DFT results

r²SCAN gives PaRuGe [Cmcm] a formation energy of -0.65 eV per atom.

HSE06+D3 gives Ga5As5H5I2BrCl2 [Pmn21] a formation energy of -0.40 eV per atom.

r²SCAN gives Suzuki-phase Na6MgBr8 a formation energy of -1.80 eV per atom.

HSE gives TlBa2NbO6 [I4/m] a formation energy of -2.41 eV per atom.

r2SCAN+rVV10 predicts that phosphorus trifluoride (PF3) [Pnma] has a formation energy of -2.50 eV per atom.

GGA-PBEsol gives Cs2K3O [Immm] a formation energy of -0.48 eV per atom.

r²SCAN predicts that antifluorite Rh2As has a formation energy of -0.53 eV per atom.

r2SCAN+D4 gives mercury(II) cyanamide (HgCN2) [P21/c] a formation energy of 0.42 eV per atom. In experiments on HgCN2 (phase not stated), the formation enthalpy is 276 kJ/mol (298 K).

r2SCAN+rVV10 predicts that Ca2Cu [Pnma] has a formation energy of -0.07 eV per atom.

r²SCAN gives Sc6O5N [C2/m] a formation energy of -3.02 eV per atom.

r2SCAN+rVV10 gives Mg2PdAgSnSb [Pmm2] a formation energy of -0.41 eV per atom.

r2SCAN+rVV10 predicts that Nb2AsSe [P-6m2] has a formation energy of -0.81 eV per atom.

HSE predicts that WMo2O6 [P-31m] has a formation energy of -1.91 eV per atom.

r2SCAN+rVV10 predicts that Sc2HfS4 [C2/m] has a formation energy of -2.06 eV per atom.

r²SCAN predicts that Mg3Ga2Al2B8 [P-3m1] has a formation energy of -0.14 eV per atom.

HSEsol predicts that Be2NiO3 [P42/mmc] has a formation energy of -2.38 eV per atom.

r²SCAN predicts that VOsSb3 [P-4c2] has a formation energy of 0.12 eV per atom.

r²SCAN gives TaMnCo4 [P3m1] a formation energy of -0.10 eV per atom.

r2SCAN0 predicts that GeSiO4 [I-4] has a formation energy of -2.43 eV per atom.

r2SCAN+rVV10 gives LiVO3 [R3c] a formation energy of -2.55 eV per atom.

r2SCAN+rVV10 predicts that olivine-type Mg2GeS4 has a formation energy of -1.18 eV per atom.

GGA-PBEsol gives MnCoGe [Pnma] a formation energy of -0.18 eV per atom.

GGA-PBEsol gives RbNiO2 [Cmcm] a formation energy of -1.18 eV per atom.

r2SCANh predicts that Ba2SrRuH6O [P4/mbm] has a formation energy of -1.03 eV per atom.